When a surface Ni atom (bonded to 4 Si, and to N and Ta of the adsorbate; 0.4 Å above the adsorbate-free surface's top heavy atom) beside reacted Ta(NMe2)5 (split into C8H24N4Ta (on Ni and Si) and C2H6N (on Ni and Si)) on clean (010)-oriented NiSi surface (Pnma convention, b shorter than a and c) (at a coverage of 0.44/nm²) is calculated with PBEsol ΔSCF on r2SCAN+rVV10 geometries (remark: its lab check passed, but had no case like this; the thin slab distorts; the surface is metastable, as it has a lower form; other products may be lower), the ΔE$_{B}$(Ni 2p3/2) relative to the substrate line is -0.53 eV. When a surface Ni atom (bonded to 9 Ni, and to Cl of the adsorbate; level with the adsorbate-free surface's top heavy atom; one of 7 alike) beside the adsorbed product of the step MoCl5 → MoCl4* + Cl* on Ni(111) (clean surface) (at a coverage of 1.20/nm²) is calculated with r2SCAN ΔSCF on r2SCAN+rVV10 geometries (remark: its lab check passed, but had no case like this; the product may have lower forms; about the mean of a spin-split line), the ΔE$_{B}$(Ni 2p3/2) relative to the substrate line is -0.39 eV, the initial-state contribution to the Ni 2p3/2 core-level shift relative to the substrate peak is -0.31 eV and the relaxation contribution to the Ni 2p3/2 chemical shift with respect to the substrate peak is -0.08 eV.